Simulation summary

CoFe5(11-20) slab in P-3m1, 7.9 Å film / PBEsol / density of states within about 0.2 eV of the Fermi level: 0.899 states/eV per atom / spin polarisation near the Fermi level: -13.50 % / largest spin moment on one atom: 2.692 μB